formula; space group; system; theory; remark; result
gaseous NiHI; -; name: hydridoiodonickel; binary-encounter-Bethe (BEB) theory on G0W0 levels//ωB97X-D3(BJ); not checked against measurements; "total ionisation cross section σ_ion for 10 eV electrons 0.0931 Å²; total ionisation cross section σ_ion for 12 eV electrons 1.02 Å²; total ionisation cross section σ_ion for 15 eV electrons 2.61 Å²; total ionisation cross section σ_ion for 20 eV electrons 4.74 Å²; total ionisation cross section σ_ion for 30 eV electrons 7.31 Å²; total ionisation cross section σ_ion for 50 eV electrons 8.99 Å²"
gaseous ZnH(iPr); -; name: hydrido(isopropyl)zinc; G0W0@ωB97X-D3(BJ)//ωB97X-D3(BJ); -; ionisation energy of occupied level 1, counted from the highest, degenerate levels grouped 9.1 eV
zirconium orthosilicate; I41/amd; substitutional F on the O site adjacent to an interstitial H atom, charge -1, spin 1/2, about C1 symmetry, nucleus: O with 1 Si at 1.65 Å and 2 Zr at 2.17 to 2.25 Å, 4.49 Å from the atom with the most spin; PBEsol on HSE06 geometries; the sign means little, as η is near 1; ¹⁷O NQCC 2.88 MHz
wurtzite gallium(III) nitride; P63mc; interstitial Rh atom, defect charge 0, electron spin 1/2, point symmetry ~C1; r2SCAN on HSE06 geometries; -; "integrated spin density summed over all Ga sites 0.03 electrons; integrated spin density summed over all N sites 0.41 electrons; integrated spin density summed over all Rh sites 0.56 electrons"
α-quartz SiO2(0001) with 9.7 geminal silanols per nm² after 9.7 OH per nm² were exchanged for F; -; one impact of a neutral 50 eV Ar atom, θ_i = 0°, b = 1.19 Å from F at +1.3 Å and 1.39 Å from Si at 0 Å relative to the top, T_slab = 0 K, depth positive below the host's top atom and negative above; r2SCAN molecular dynamics; one trajectory, not a mean; projectile–nearest-atom separation at 378.8 fs 3.71 Å
titanium trialuminide; I4/mmm; substitutional Rh on the Ti site, rich limits from the elemental reference phases or the onset of spontaneous vacancy formation, neglecting secondary compound phases; DFT-r2SCAN; not checked against measurements; "dissolution energy of Rh from bulk Rh (Ti-rich) -0.11 eV; dissolution energy of Rh from bulk Rh (Al-rich) -1.85 eV"
tetragonal germanium oxide; -; substitutional Cu on the Ge site, charge -2, spin 1/2, about C2h symmetry, nucleus: O with 2 Ge at 1.79 Å and 1 Cu at 2.05 Å, 2.05 Å from the atom with the most spin, mean of 2 alike; r2SCAN on HSE06 geometries; -; "¹⁷O NQCC 6.94 MHz; atomic spin population (Voronoi partitioning) 0.008 electrons"
a regular As-As bond near the interface of Al2O3 on As-terminated GaAs(001); -; 1.5 Å into the GaAs from interface 2, the lower As-terminated (001) face of GaAs against Al2O3, total charge +1, reaction: among the atoms of As-H-As, a step that breaks As-H, As-As and O-Al and forms As-As, As-Al and O-H; r2SCAN + harmonic transition-state theory; "one path at one site in one model; a more direct path may be much lower; an end point may not be fully relaxed; more than one step, with one saddle converged; only H's modes are counted; no tunnelling; not checked against measurements"; "hydrogen/deuterium rate ratio of the forward reaction at 125 °C 2.2; hydrogen/deuterium rate ratio of the forward reaction at 400 °C 1.7"